At the r2SCAN+rVV10 with HSE06 band edges level, InP(111)B covered by cubic GeTe(111), fit 3 shows a VBM of GeTe relative to InP of 0.603 eV and a CBM of GeTe relative to InP of -0.497 eV.

According to r2SCAN+rVV10, WC(10-10) on NbAu2(11-20) has a work of separation per unit area of 4.04 J/m2, a shortest distance across the interface of 1.99 angstrom and a work function difference (WC minus NbAu2) of 0.328 eV.